* ordered In0.25Al0.75As in P2/m, 2.5 GPa: r2SCAN lattice constant a 6.119 Å, lattice constant b 3.763 Å, lattice constant c 6.578 Å, density 5.432 g/cm³, mean distance to the nearest neighbour 2.603 Å, shortest distance from As to its first shell of neighbours 2.545 Å
* MoIrO5 in Amm2, -0.8% equibiaxial strain in (001): PBEsol lattice constant a 3.723 Å, lattice constant b 3.877 Å, lattice constant c 12.39 Å, density 6.839 g/cm³, mean distance to the nearest neighbour 1.873 Å, shortest distance from O to its first shell of neighbours 1.778 Å
* Al2BiLaO6 in P4/mmm: r2SCAN lattice constant a 5.330 Å, lattice constant c 3.774 Å, density 7.711 g/cm³, mean distance to the nearest neighbour 2.041 Å
* ordered Cd0.75Hg0.25S0.5Se0.5 in Pm: PBE lattice constant a 7.028 Å, lattice constant b 4.306 Å, lattice constant c 7.448 Å, density 5.598 g/cm³, mean distance to the nearest neighbour 2.604 Å, β of the conventional cell 90.00 °